First-principles data

- GaAl$_{2}$Cd$_{3}$Sb$_{3}$Te$_{3}$ in Cm, monoclinic: rSCAN calculated band gap 0.99 eV
- MgSe in P4$_{2}$/mnm, tetragonal, -0.8% (100) biaxial strain: GW (G0W0@HSE06) calculated band gap 4.60 eV [lab value: unstrained MgSe (zincblende, F-43m): band gap 4.0 eV]
- Zn$_{3}$Mo in Pmm2, orthorhombic: HISS calculated band gap 0.00 eV
- ordered Cd$_{0.25}$Hg$_{0.75}$Se in I$\bar{4}$2m, tetragonal: r²SCANh+SOC (remark: doubtful: the k-mesh, or the interpolation on it, may be too coarse) calculated band gap 0.19 eV
- Na2MgCl4 in Cmmm: B3LYP calculated band gap 6.97 eV
- AlTa$_{2}$ in Fmmm, orthorhombic: PBEsol calculated band gap 0.00 eV [lab value: AlTa2 (P42/mnm): band gap 0 eV (metallic, no gap)]
- MnTa2O6 in C2/m, on the lattice of MnV2O6: r²SCAN50 calculated band gap 6.68 eV
- Sc$_{2}$ZnSeS$_{3}$ in Cm, monoclinic, at the lattice parameters of ZnGa$_{2}$SeS$_{3}$: mTASK calculated band gap 2.86 eV
- MgB$_{2}$GeN$_{4}$ in I$\bar{4}$2m, tetragonal, under uniaxial strain of -2.4% in the [100] direction: GW (G0W0@HSE06) calculated band gap 4.64 eV
- Pt$_{5}$IrNb$_{2}$ in I4/mmm, tetragonal: HSE12s calculated band gap 0.00 eV
- ordered Al$_{0.5}$In$_{0.5}$N in P$\bar{4}$m2, tetragonal: r²SCAN+D4 calculated band gap 1.57 eV [lab value: Al0.5In0.5N (alloy, wurtzite, P63mc): optical gap 2.56 eV (film, sputtered on sapphire, degenerate n-type 10^20-10^21 cm-3, Burstein-Moss shifted)]
- WTiS2Se2 in P-6m2: LDA calculated band gap 0.00 eV
- RuTa$_{2}$ in P$\bar{3}$m1, trigonal: HSE06 calculated band gap 0.00 eV
- Cd$_{2}$Mg$_{2}$Se$_{3}$S in Imm2, orthorhombic: r2SCAN calculated band gap 0.79 eV
- PbCaF$_{6}$ in R$\bar{3}$, rhombohedral: GW (G0W0@HSE06) calculated band gap 8.15 eV
- Nb$_{3}$Ta$_{4}$ in P6/mmm, hexagonal, -3.6% (0001) biaxial strain, out-of-plane dimension fixed: SCAN calculated band gap 0.00 eV
- CoGe$_{2}$ in Fm$\bar{3}$m, cubic: LAK calculated band gap 0.00 eV [lab value: CoGe2 (phase not stated): band gap 0 eV (metallic, no gap)]
- CaS$_{2}$ in I4/mcm, tetragonal, at the lattice parameters of BaS$_{2}$: DD-PBE0 calculated band gap 2.43 eV
- La$_{2}$Cd$_{2}$Sb$_{2}$N in I4/mmm, tetragonal: r²SCAN+D3(BJ) calculated band gap 0.00 eV
- Heusler SnPd$_{2}$Hf, -1.6% (001) biaxial strain: r²SCAN+D3(BJ)+SOC calculated band gap 0.00 eV
- PbHg$_{2}$SSe$_{2}$ in P3m1, trigonal: r²SCAN+SOC calculated band gap 0.16 eV
- Nb$_{2}$Mg$_{3}$O$_{8}$ in R$\bar{3}$m, rhombohedral: HSE06 calculated band gap 6.21 eV
- CdPb$_{2}$S$_{2}$Se in P$\bar{3}$m1, trigonal, at p = 2 GPa: HSE12s calculated band gap 1.04 eV
- ZnHgBeS$_{3}$ in Imm2, orthorhombic: WC calculated band gap 1.21 eV